1. near-interface hydrogen interstitial in SiO2/4H-SiC(1-100), site in a-SiO2 at 1.8 Å from interface no. 1, coordinated by 1 O in the +1 state and by 1 O in the -1 state: HSE06 (remark: one site in one model; the H stays a proton, with its electrons on the stack's own atoms; this method missed its lab check) C-13 isotropic hyperfine constant (A_iso) on the maximum-spin atom, charge state 0 103.6 MHz